Simulation summary

At the HSE06 level, the (010) face of ZnRhCa (Pnma, No. 62) (slab thickness = 8.7 Å) (remark: doubtful: it includes the strain energy of another functional's geometry) shows a specific surface energy of 0.96 J m⁻².

At the r2SCAN level, the (100) face of Pt2ZrSi2 (P4/nmm, No. 129) (slab thickness = 7.8 Å) shows a specific surface energy of 1.77 J m⁻².

According to PET-OMat-S (machine-learned potential), the (100) surface of WCo2Ni (I4/mmm) (7.2 Å film) has a specific surface energy of 2.94 J m⁻².

According to mBEEF, the (11-20) face of Ge2Te3 (R-3m, No. 166) (slab thickness = 8.1 Å) (remark: doubtful: it includes the strain energy of another functional's geometry) has a specific surface energy of 0.12 J m⁻².

At the optPBE-vdW level, the (100) face of In5Ir2Ba (Immm, No. 71) (slab thickness = 10.9 Å) (remark: doubtful: it includes the strain energy of another functional's geometry) shows a specific surface energy of 0.84 J m⁻².

According to r2SCAN, the (100) face of Zn3AuCa (I4mm, No. 107) (slab thickness = 8.1 Å) has a specific surface energy of 0.94 J m⁻².

According to MACE-MPA-0 (machine-learned potential), the (100) surface of Ag2CuSbSe4 (I-42m) (8.6 Å film) has a specific surface energy of 0.39 J m⁻².

According to PBEsol, the (100) face of Sn2NiCu2Au (C2/m, No. 12) (slab thickness = 13.0 Å) has a specific surface energy of 0.94 J m⁻².

According to PET-MAD-S 1.6 (machine-learned potential), the (001) face of PdYMg (Pnma, No. 62) (slab thickness = 12.8 Å) has a specific surface energy of 1.20 J m⁻².

According to HSE12s, the (110) surface of Co2GaGe (Fm-3m) (6.1 Å film) (remark: doubtful: it includes the strain energy of another functional's geometry) has a specific surface energy of 0.15 J m⁻².

According to LDA, the (100) face of ordered Cd0.2Hg0.2Zn0.6Se (Imm2, No. 44) (slab thickness = 8.2 Å) (remark: doubtful: it includes the strain energy of another functional's geometry) has a specific surface energy of 0.43 J m⁻².

At the PBEsol level, the (11-20) face of VTi3C2Sb2 (P3m1, No. 156) (slab thickness = 8.0 Å) shows a specific surface energy of 1.96 J m⁻².

According to HISS, the (11-20) face of ordered Mg0.25Zn0.75Se0.75Te0.25 (P3m1, No. 156) (slab thickness = 6.2 Å) (remark: doubtful: it includes the strain energy of another functional's geometry) has a specific surface energy of 0.37 J m⁻².

According to PBEsol+D3(BJ), the (010) face of SrI2 (Pbca, No. 61) (slab thickness = 7.6 Å) (remark: doubtful: it includes the strain energy of another functional's geometry) has a specific surface energy of 0.25 J m⁻².

At the HSE06 level, the (10-10) face of AlV3Nb2 (P63/mmc, No. 194) (slab thickness = 12.7 Å) (remark: doubtful: it includes the strain energy of another functional's geometry) shows a specific surface energy of 2.53 J m⁻².

At the HSE06 level, the (100) face of MoZrGe (Pnma, No. 62) (slab thickness = 3.5 Å) (remark: doubtful: it includes the strain energy of another functional's geometry) shows a specific surface energy of 2.59 J m⁻².

According to r2SCAN, the (001) face of C54 Al2Ru (slab thickness = 8.8 Å) has a specific surface energy of 2.06 J m⁻².

According to r2SCAN, the (100) face of RhCa2F8 (C2/m, No. 12) (slab thickness = 9.0 Å) has a specific surface energy of 0.54 J m⁻².

According to r2SCAN, the (010) face of AuNaSe2 (P21/c, No. 14) (slab thickness = 12.5 Å) has a specific surface energy of 0.74 J m⁻².

At the r2SCAN level, the (110) face of NaO3 (Imm2, No. 44) (slab thickness = 13.4 Å) (remark: doubtful: the cells may differ in a second way, such as a distortion that only some of them made, so their differences needn't come from the stated change) shows a specific surface energy of 0.15 J m⁻².

At the PBEsol level, the (11-20) face of ordered ScAs0.5Sb0.5 (R-3m, No. 166) (slab thickness = 7.9 Å) shows a specific surface energy of 1.28 J m⁻².

At the r2SCAN level, the (10-10) face of Pt3Ba (R-3m, No. 166) (slab thickness = 7.9 Å) shows a specific surface energy of 1.51 J m⁻².

According to r2SCAN, the (010) face of Ir2YB2 (Fddd, No. 70) (slab thickness = 9.2 Å) has a specific surface energy of 1.99 J m⁻².

According to WC, the (110) face of AlZn4Au5 (P4/mmm, No. 123) (slab thickness = 4.5 Å) (remark: doubtful: it includes the strain energy of another functional's geometry) has a specific surface energy of 1.26 J m⁻².

According to r2SCAN, the (11-20) face of FeTaB4 (P6/mmm, No. 191) (slab thickness = 9.3 Å) (remark: doubtful: the cells may be in different spin or electronic states, so their differences needn't come from the stated change) has a specific surface energy of 2.76 J m⁻².

According to HSE06, the (001) face of KICl2 (C2/c, No. 15) (slab thickness = 4.3 Å) has a specific surface energy of 0.06 J m⁻².

At the r2SCAN+rVV10 level, the (110) face of AgKC2 (P4/mmm, No. 123) (slab thickness = 14.9 Å) shows a specific surface energy of 0.25 J m⁻².

According to rev-vdW-DF2, the (100) surface of Pd4Au3Sn (I4/mmm) (8.4 Å film) (remark: doubtful: it includes the strain energy of another functional's geometry) has a specific surface energy of 1.36 J m⁻².

At the PET-OMat-S (machine-learned potential) level, the (100) surface of CsRh2As2 (I4/mmm) (8.0 Å film) shows a specific surface energy of 0.68 J m⁻².

According to r2SCAN, the (11-20) surface of MgLaPdAg (R3m) (4.6 Å film) has a specific surface energy of 0.95 J m⁻².

According to PET-OMAD-S (machine-learned potential), the (100) face of SnMgNa2Se4 (I-4, No. 82) (slab thickness = 10.3 Å) (remark: doubtful: the cells may differ in a second way, such as a distortion that only some of them made, so their differences needn't come from the stated change) has a specific surface energy of 0.30 J m⁻².

According to PBEsol, the (110) face of AuW (Pm-3m, No. 221) (slab thickness = 9.0 Å) has a specific surface energy of 0.90 J m⁻².